Task: estimate the HISS result for TiRh2Ga (P4/mmm).
Answer: calculated bandgap energy 0.00 eV

Task: estimate the DFT (r2SCAN) result for Br$_{6}$HgInNa (P312, No. 149).
Answer: lowest Γ-point phonon frequency excluding acoustic modes (imaginary reported as negative) 26.53 cm⁻¹, orientationally averaged electronic relative permittivity ε$_{r}$,∞ 3.764 and long-wavelength index of refraction (isotropic average) 1.940

Q: What does DFT (r2SCAN) give for SiSn (Pmma, No. 51) (+1.2% biaxial strain in the (001) plane)?
A: The length of lattice vector a is 4.235 Å, the b-axis lattice constant is 4.310 Å, the c is 5.990 Å, the mass per unit volume is 4.459 g/cm3, the average nearest-neighbor distance is 2.535 Å and the shortest bond length from Si to its first coordination sphere is 2.458 Å.

Q: What does DFT (r2SCAN) give for Ir3ZnGa2 (P4/mmm)?
A: The length of lattice vector a is 3.015 Å, the c is 9.036 Å, the mass per unit volume is 15.80 g/cm3 and the average nearest-neighbor distance is 2.590 Å.